When the elementary step RuH(PF2)(PF3)2* + * → Ru(PF2)(PF3)2* + H* on Ru(0001) is calculated with RPBE//rev-vdW-DF2, the energy barrier for the surface reaction from the adsorbed initial state is 0.27 eV.

When the reaction SiH2OC(CH3)(CHC(CH3)(O))* → SiHOC(CH3)(CHC(CH3)(O))* + H* on Rh(211) is calculated with r2SCAN+rVV10//rev-vdW-DF2 (remark: the same calculation in rev-vdW-DF2 missed its lab check; the slab's lower magnetic state isn't used), the energy barrier for the surface reaction from the adsorbed initial state is 0.01 eV.

We ran rev-vdW-DF2 on the elementary step CH2CHCCH* + * → CHCHCCH* + H* on Mo(110) (remark: this method missed its lab check) and found that its energy barrier for the surface reaction from the adsorbed initial state is 0.51 eV and its ETS − E(gas-phase reactant) is -4.40 eV.

We ran rev-vdW-DF2 on Mo(HF)(NH)F3* → Mo(NH)F3* + HF* on the Mo/N-terminated β-Mo2N(001) surface (remark: this method missed its lab check) and found that its energy barrier for the surface reaction from the adsorbed initial state is 0.10 eV.

When the CH3NH2(a) → CH3NH(a) + H(a) step on the C49-TiSi2(021) slab terminated by Si (bulk cell with a < c < b) is calculated with RPBE//rev-vdW-DF2, the energy barrier for the surface reaction from the adsorbed initial state is 0.91 eV and the ETS − E(gas-phase reactant) is 0.39 eV.

We ran RPBE//rev-vdW-DF2 on the reaction BHCl2* → BHCl* + Cl* on Ir(111) and found that its energy barrier for the surface reaction from the adsorbed initial state is 0.19 eV and its ETS − E(gas-phase reactant) is 0.03 eV.

We ran r2SCAN+rVV10//rev-vdW-DF2 on the reaction CH3NC(CH3)NCH* → CH3NC(CH3)NC* + H* on Al/Ni-terminated NiAl(110) (remark: the same calculation in rev-vdW-DF2 missed its lab check) and found that its energy barrier for the surface reaction from the adsorbed initial state is 0.92 eV.

We ran rev-vdW-DF2 on the breakup of adsorbed Al(N(CH3)2)F into surface-bound AlF and N(CH3)2 fragments on the Al/Ir-terminated (110) face of IrAl (remark: this method missed its lab check) and found that its energy barrier for the surface reaction from the adsorbed initial state is 0.78 eV.